## tetragonal Ti2MnRh2CoAl2 [P-4m2, tetragonal], Ni_Co center, 1 out of 4
TASK results
remark: doubtful: the average over energy may be far from the value at the Fermi level itself, and can even change the other way
density of electronic states g(E) within roughly 0.4 eV on either side of the Fermi level: 0.383 states/eV per atom

## CsCl-type ruthenium aluminide, Sb_Al center, with 12.5% antimony
rev-vdW-DF2 results
remark: doubtful
density of electronic states g(E) within roughly 0.4 eV on either side of the Fermi level: 0.599 states/eV per atom

## cubic Ta (tantalum) [Im-3m, cubic], Cr_Ta center, 1 out of 32
r2SCAN results
density of electronic states g(E) within roughly 0.4 eV on either side of the Fermi level: 1.220 states/eV per atom

## cubic TiNbZn4 [F-43m, cubic], Ag_Zn center, 1 out of 16
r2SCAN results
density of electronic states g(E) within roughly 0.4 eV on either side of the Fermi level: 0.962 states/eV per atom

## rhombohedral CoCu6Al [R-3m, rhombohedral], Mn_Co center, 1 out of 4
PBEsol results
density of electronic states g(E) within roughly 0.4 eV on either side of the Fermi level: 0.574 states/eV per atom
spin polarization near the Fermi level: -39.60 %
total magnetization of the cell: 7.987 Bohr magnetons
maximum site-projected spin moment: 3.553 Bohr magnetons

## rhombohedral Ag7In6 [R-3m, rhombohedral]
HSE06 results
remark: doubtful
density of electronic states g(E) within roughly 0.4 eV on either side of the Fermi level: 0.302 states/eV per atom

## monoclinic Ta3RuSe8 [Cm, monoclinic], V_Ta^{×} center (site 1 of 2), 24-atom supercell
optB88-vdW results
density of electronic states g(E) within roughly 0.4 eV on either side of the Fermi level: 0.597 states/eV per atom

## tetragonal Ba4Sc2TaSnO12 [I4/mmm, tetragonal]
vdW-DF3-opt1 results
density of electronic states g(E) within roughly 0.4 eV on either side of the Fermi level: 0.528 states/eV per atom

## Hf3Si2 [P4/mbm], neutral Hf interstitial, 30-atom cell
r2SCAN results
density of electronic states g(E) within roughly 0.4 eV on either side of the Fermi level: 0.463 states/eV per atom

## hexagonal Co3Si [P6_3/mmc, hexagonal], Sn_Si center, 1 out of 6
PBEsol results
density of electronic states g(E) within roughly 0.4 eV on either side of the Fermi level: 1.379 states/eV per atom
spin polarization near the Fermi level: -40.70 %
total magnetization of the cell: 16.29 Bohr magnetons
maximum site-projected spin moment: 1.071 Bohr magnetons

## monoclinic LaGe (lanthanum monogermanide) [P2_1/m, monoclinic]
v2-sregTM results
density of electronic states g(E) within roughly 0.4 eV on either side of the Fermi level: 0.772 states/eV per atom

## tetragonal V2Ir9Zn [P4/mmm, tetragonal], Ga_Zn center, 1 out of 4
SOGGA results
density of electronic states g(E) within roughly 0.4 eV on either side of the Fermi level: 0.748 states/eV per atom

## tetragonal HfRhNiZn [I-4m2, tetragonal]
TM results
density of electronic states g(E) within roughly 0.4 eV on either side of the Fermi level: 0.389 states/eV per atom

## tetragonal TaMoN [P4/nmm, tetragonal]
LDA results
density of electronic states g(E) within roughly 0.4 eV on either side of the Fermi level: 0.284 states/eV per atom

## Sc2PAs [P63/mmc]
PBEsol results
density of electronic states g(E) within roughly 0.4 eV on either side of the Fermi level: 0.201 states/eV per atom

## HfNi2Cu [I4/mmm]
AM05 results
density of electronic states g(E) within roughly 0.4 eV on either side of the Fermi level: 0.412 states/eV per atom

## ZrNbGa [I4/mmm], Al substituting for Ga, 1 in 10
HSE06 results
density of electronic states g(E) within roughly 0.4 eV on either side of the Fermi level: 0.641 states/eV per atom

## cubic CaLa3Bi4 [Pm-3m, cubic], Sr_La center, 1 out of 12
r2SCAN results
density of electronic states g(E) within roughly 0.4 eV on either side of the Fermi level: 0.807 states/eV per atom

## tetragonal Hf2RhAu3 [P4mm, tetragonal], Mn_Hf center (next to 6 Au and 4 Rh), 1 out of 8
LDA results
density of electronic states g(E) within roughly 0.4 eV on either side of the Fermi level: 0.683 states/eV per atom
spin polarization near the Fermi level: 4.73 %
total magnetization of the cell: 0.150 Bohr magnetons
maximum site-projected spin moment: 0.389 Bohr magnetons

## tetragonal TiCuAl4 [I4/mmm, tetragonal]
PBEsol results
density of electronic states g(E) within roughly 0.4 eV on either side of the Fermi level: 0.820 states/eV per atom

## MnZnSnO4 [Imma], In substituting for Sn, 1 in 4
r2SCAN results
density of electronic states g(E) within roughly 0.4 eV on either side of the Fermi level: 0.179 states/eV per atom
total magnetization of the cell: 0.015 Bohr magnetons
maximum site-projected spin moment: 4.306 Bohr magnetons

## orthorhombic CsNpCuS3 [Cmcm, orthorhombic]
HSE06 results
density of electronic states g(E) within roughly 0.4 eV on either side of the Fermi level: 0.000 states/eV per atom
maximum site-projected spin moment: 2.913 Bohr magnetons

## monoclinic BaMgAu2Zn2 [C2/m, monoclinic], V_Zn^{×} center, 24-atom supercell
r²SCAN+D3(BJ)-ATM results
density of electronic states g(E) within roughly 0.4 eV on either side of the Fermi level: 0.415 states/eV per atom

## L12 CoPt3, Hf_Pt center, 1 out of 24
HSEsol results
density of electronic states g(E) within roughly 0.4 eV on either side of the Fermi level: 0.476 states/eV per atom
spin polarization near the Fermi level: -4.48 %
maximum site-projected spin moment: 2.486 Bohr magnetons